Calculated properties

crystal	symmetry	case	method	remark	result
Li1 O5 Ti1 W1	Amm2, #38	+1.5% uniaxial strain parallel to [001]	CHGNet 0.3.0 (machine-learned potential)	-	cell volume per atom 12 A^3/atom
Al2 Ga1 In1 O6	R3, #146	-	PBE+D3(BJ)	without LO-TO splitting	maximum zone-center phonon frequency (no LO-TO splitting) 690 cm-1